Pt3CuAl4 [R3]
functional: EAM (force field)
elastic constant C11: 142.5 GPa
elastic constant C12: 146.2 GPa
elastic constant C13: 115.0 GPa
elastic constant C33: 157.6 GPa
elastic constant C44: -2.37 GPa

ordered Mg0.25Zn0.75O [Amm2], biaxial ε_∥ = -2.4%, (010) plane
functional: PET-MAD-S 1.6 (machine-learned potential)
energy difference ΔE with respect to the unstrained lattice: 9.354 meV atom⁻¹
mean biaxial stress (tension positive): -5.195 GPa

wurtzite GaAs [P63mc], +1.5% uniaxial strain along [0001]
functional: GFN1-xTB (tight binding)
wavenumber of the lowest-lying optical phonon at the Brillouin zone centre (negative if imaginary): 48.67 1/cm

HfSTe, sheet, +1.2% biaxial strain in its plane
functional: LDA
remark: doubtful
work function φ: 5.02 eV

BeZn2S2Se [Imm2]
functional: HSE06@PBE
calculated band-gap energy: 3.79 eV

Si2GeN4 [P21/m], +2% uniaxial strain along [010], other dimensions held
functional: HSE06@PBE
calculated smallest valence-to-conduction band gap at the same k-point: 5.194 eV

Hg3S2Se [Imm2]
functional: PBEsol
remark: doubtful
Hill-averaged shear modulus G_H: 14.96 GPa
E_Hill: 41.29 GPa
Voigt-Reuss-Hill Poisson ratio ν_VRH: 0.380
isotropic aggregate V_P: 3.146 km/s
transverse wave speed c_T in a polycrystalline solid: 1.386 km/s
Debye temperature from elastic constants: 156.3 K

Eu2CoIn8 [P4/mmm]
functional: PBE+U
total magnetic moment per atom: 0.00 μ_B/atom

cubic Na3SbSe4 [I-43m], +2.4% biaxial strain in the (001) plane
functional: PBE
remark: doubtful
wavenumber of the lowest-lying optical phonon at the Brillouin zone centre (negative if imaginary): 26.95 1/cm
ε_∞ (isotropic average): 5.859
long-wavelength index of refraction (isotropic average): 2.421

HfTi2V2N5 [R3m], biaxial ε_∥ = -0.8%, (0001) plane
functional: PBE
volume: 9.6 Å3/atom

GaVC2 [P63mc]
functional: PBE
lattice parameter a: 3.314 angstrom
lattice parameter c: 10.53 angstrom
crystallographic density D_x: 4.798 g/cm^3
mean nearest-neighbour (NN) spacing: 1.925 angstrom

ordered Sc0.5Ga0.5N [R-3m], using the ScInN2 cell parameters
functional: r²SCAN+rVV10
calculated band-gap energy: 1.13 eV

HfZr2TiN4 [C2/m], +2% uniaxial strain along [001], other dimensions held
functional: r2SCAN
mean nearest-neighbour (NN) spacing: 2.229 angstrom
distance from hafnium to the closest atom in its first coordination shell: 2.223 angstrom
distance from hafnium to the furthest atom in its first coordination sphere: 2.236 angstrom

ScInAl2O6 [R3]
functional: GW (G₀W₀@PBE)
calculated smallest valence-to-conduction band gap at the same k-point: 5.324 eV

HfMoSeTe3 [P3m1]
functional: r²SCAN+rVV10
density of electronic states g(E) within roughly 0.2 eV on either side of the Fermi level: 0.215 states/eV per atom

CuMnSeTe [R3m]
functional: PBE
remark: not the ground state
calculated band-gap energy: 0.00 eV